Calculated properties

* MnHgF₆ (R-3, no. 148), neutral missing Hg atom, 32-atom simulation cell, with respect to the elemental phases: r2SCAN+rVV10 formation energy 6.11 eV